Computed values

We ran harmonic transition-state theory on r2SCAN+rVV10//rev-vdW-DF2 on the reaction MoH2Cp2* → MoHCp2* + H* on Mo(321) (remark: the same calculation in rev-vdW-DF2 missed its lab check on barriers; the barrier may be too low, as DFT didn't follow the whole path; it probably has a faster way to split) and found that its log10 of the forward rate constant in s⁻¹ (200 °C) is 13.0, its log10 of the forward rate constant in s⁻¹ (300 °C) is 13.0, its log10 of the forward rate constant in s⁻¹ (400 °C) is 13.0, its log10 of the backward rate constant in s⁻¹ (300 °C, per site at unit coverages) is 1.8 and its log10 of the reaction probability per collision from the gas (300 °C) is 0.0. When the reaction CH3C(O)2CHC(CH3)O* → acac* + O* on Ru(10-15) (acac: acetylacetonate) is calculated with harmonic transition-state theory on r2SCAN+rVV10//rev-vdW-DF2 (remark: the same calculation in rev-vdW-DF2 missed its lab check on barriers), the log10 of the forward rate constant in s⁻¹ (200 °C) is 6.3, the log10 of the forward rate constant in s⁻¹ (300 °C) is 7.6, the log10 of the forward rate constant in s⁻¹ (400 °C) is 8.6 and the log10 of the backward rate constant in s⁻¹ (300 °C, per site at unit coverages) is -1.3. When the reaction Ni(iPr-dad)* → Ni* + iPr-dad* on Ni/Si-terminated NiSi(111) (iPr-dad: 1,4-diisopropyl-1,4-diazabutadiene) is calculated with harmonic transition-state theory on RPBE//rev-vdW-DF2 (remark: the barrier may be too low, as DFT didn't follow the whole path; the barrier may be far too high, as the path may not begin at the reactant's lowest pose), the log10 of the forward rate constant in s⁻¹ (200 °C) is 5.0, the log10 of the forward rate constant in s⁻¹ (300 °C) is 6.4 and the log10 of the forward rate constant in s⁻¹ (400 °C) is 7.4. We ran harmonic transition-state theory on r2SCAN+rVV10//rev-vdW-DF2 on the reaction Ir(EtCp)(chd)* → Ir(EtCp)* + chd* on Ir(211) (chd: 1,3-cyclohexadiene) (remark: the same calculation in rev-vdW-DF2 missed its lab check on barriers; no saddle was found on the path) and found that its log10 of the forward rate constant in s⁻¹ (200 °C) is 5.7, its log10 of the forward rate constant in s⁻¹ (300 °C) is 7.2, its log10 of the forward rate constant in s⁻¹ (400 °C) is 8.3, its log10 of the backward rate constant in s⁻¹ (300 °C, per site at unit coverages) is -7.2 and its log10 of the reaction probability per collision from the gas (300 °C) is 0.0. We ran harmonic transition-state theory on RPBE//rev-vdW-DF2 on the reaction RhCp(CO)2* + O* → Rh(cyclo[CCHCHCHCH])(CO)2* + OH* on Rh(211) (remark: a bond is so stretched that an adsorbate may be little more than its pieces; the barrier may be far too high, as the path may not begin at the reactant's lowest pose) and found that its log10 of the forward rate constant in s⁻¹ (200 °C, per site at unit coverages) is -6.8, its log10 of the forward rate constant in s⁻¹ (300 °C, per site at unit coverages) is -3.3 and its log10 of the forward rate constant in s⁻¹ (400 °C, per site at unit coverages) is -0.8. We ran harmonic transition-state theory on rev-vdW-DF2 on MoO2(ads) → MoO(ads) + O(ads) on tetragonal MoSi2(112) (Si termination, Si precoverage 16.9 nm⁻²) (periodic surface cell of 1.24 square nanometres) (remark: this method missed its lab check on clean surfaces' barriers; the surface itself rearranges; the layer rearranges into a lower form than its reference; the layer has a lower arrangement that the search missed; the barrier may be far too high, as the path may not begin at the reactant's lowest pose; counts from the reactant's rearranged layer; no saddle was found on the path) and found that its log10 of the forward rate constant in s⁻¹ (200 °C) is -0.9, its log10 of the forward rate constant in s⁻¹ (300 °C) is 1.5, its log10 of the forward rate constant in s⁻¹ (400 °C) is 3.3 and its log10 of the backward rate constant in s⁻¹ (300 °C, per site at unit coverages) is 1.1. We ran harmonic transition-state theory on r2SCAN+rVV10//rev-vdW-DF2 on surface decomposition of CH2OH* to HCHO* + H* on the Al termination of θ-CuAl2(001) (remark: the same calculation in rev-vdW-DF2 missed its lab check on barriers) and found that its log10 of the forward rate constant in s⁻¹ (200 °C) is 9.0, its log10 of the forward rate constant in s⁻¹ (300 °C) is 9.6, its log10 of the forward rate constant in s⁻¹ (400 °C) is 10.1 and its log10 of the backward rate constant in s⁻¹ (300 °C, per site at unit coverages) is -1.2. When SiI2N(CH3)2_ads → SiIN(CH3)2_ads + I_ads on silicon-terminated tetragonal WSi2(112) is calculated with harmonic transition-state theory on RPBE//rev-vdW-DF2, the log10 of the forward rate constant in s⁻¹ (200 °C) is 11.9, the log10 of the forward rate constant in s⁻¹ (300 °C) is 12.0, the log10 of the forward rate constant in s⁻¹ (400 °C) is 12.0 and the log10 of the backward rate constant in s⁻¹ (300 °C, per site at unit coverages) is 7.3.